| crystal | case | method | remark | result |
|---|---|---|---|---|
| CH2CH2OH_ad on the rhodium (111) facet already bearing Cp ligands at a surface density of 1.9 nm⁻² | surface cell area 1.57 nm² | rev-vdW-DF2 | - | adsorbate net charge from Bader charge analysis -0.17 e; ΔWF on adsorption -0.16 eV; top harmonic vibrational frequency of the adsorbed species 3456 1/cm |
| MeOH adsorbed on bare Si(111), with adatoms and rest atoms (2×2) | undissociated, 0.65 molecules/nm² | r²SCAN+rVV10 | - | Q_Bader(adsorbate), net -0.01 e; VL shift upon adsorption -1.03 eV |
| SiCl4 adsorbed on the PF3-precovered Si-terminated Mo3Si(110) surface (3.7 PF3/nm²) | surface cell area 1.35 nm² | rev-vdW-DF2 | - | adsorbate net charge from Bader charge analysis 0.01 e; ΔWF on adsorption -0.12 eV; top harmonic vibrational frequency of the adsorbed species 594 1/cm |
| B-precovered Ru(0001) (23.6 B per nm²) with adsorbed RuCl4 | surface cell area 1.02 nm² | rev-vdW-DF2 | the surface itself rearranges; a bond is so stretched that an adsorbate may be little more than its pieces; an adsorbed state may be short-lived; the layer has a lower arrangement that the search missed; the search may have missed a lower arrangement of the layer | adsorbate net charge from Bader charge analysis -1.61 e; ΔWF on adsorption 0.35 eV; top harmonic vibrational frequency of the adsorbed species 387 1/cm |
| Al(CH3CH(CH2)CH3)3 adsorbed on Al-terminated θ-CuAl2(001) precovered with 1.6 hfac per nm² | 1.83 nm² cell, hfac: hexafluoroacetylacetonate | rev-vdW-DF2 | the surface itself rearranges; it may split as it lands | adsorbate net charge from Bader charge analysis 0.02 e; ΔWF on adsorption -0.26 eV; top harmonic vibrational frequency of the adsorbed species 3023 1/cm |
| AlH(CH3)2Cl adsorbate on Al/Cu-terminated η2-CuAl(001) slab (axes b < c < a) | - | rev-vdW-DF2 | - | adsorbate net charge from Bader charge analysis -0.91 e; Δφ on adsorption at 1.23 nm² per adsorbate 0.16 eV; top harmonic vibrational frequency of the adsorbed species 3001 1/cm |
| SiH2I on CoSi(100) (Co/Si termination) precovered by 1,4-diisopropyl-1,4-diazabutadiene at 0.6 per nm² | 1.56 nm² cell, iPr-dad: 1,4-diisopropyl-1,4-diazabutadiene | rev-vdW-DF2 | - | adsorbate net charge from Bader charge analysis -0.05 e; ΔWF on adsorption 0.08 eV; top harmonic vibrational frequency of the adsorbed species 2118 1/cm |
| CH3CH(CH3)OH(ads) on Ir(111) (1.9 CH3C5H4/nm² preadsorbed) | surface cell area 1.61 nm² | rev-vdW-DF2 | - | adsorbate net charge from Bader charge analysis -0.07 e; ΔWF on adsorption 0.10 eV; top harmonic vibrational frequency of the adsorbed species 3319 1/cm |
| Zn(C2H5)_ads on platinum (111) | - | rev-vdW-DF2 | - | adsorbate net charge from Bader charge analysis 0.45 e; Δφ on adsorption at 1.29 nm² per adsorbate -0.41 eV; top harmonic vibrational frequency of the adsorbed species 3016 1/cm |
| benzotriazole adsorbed on bare monoclinic HfO2(-111) | undissociated, 0.76 molecules/nm² | r²SCAN+rVV10 | at best metastable, as a reacted form is lower in r2SCAN+rVV10 | Q_Bader(adsorbate), net 0.08 e; VL shift upon adsorption -1.34 eV |
| Al(C2H5)3 adsorbed on Al-terminated γ-TiAl(110) precovered with 8.8 Cl per nm² | 1.37 nm² cell | rev-vdW-DF2 | the surface itself rearranges; the layer rearranges into a lower form than its reference; an adsorbed state may be short-lived; the search may have missed a lower arrangement of the layer; may include a further rebuilding of the surface; the layer is metastable | adsorbate net charge from Bader charge analysis 0.02 e; ΔWF on adsorption 0.10 eV; top harmonic vibrational frequency of the adsorbed species 2987 1/cm |
| Ru/Si-terminated CsCl-type RuSi(110) precovered with 14.4 F per nm², with SiCl adsorbed | surface cell area 0.97 nm² | rev-vdW-DF2 | the surface itself rearranges; the layer rearranges into a lower form than its reference; an adsorbed state may be short-lived; the layer has a lower arrangement that the search missed; the search may have missed a lower arrangement of the layer; may include a further rebuilding of the surface; the layer is metastable | adsorbate net charge from Bader charge analysis 0.54 e; ΔWF on adsorption -0.18 eV; top harmonic vibrational frequency of the adsorbed species 565 1/cm |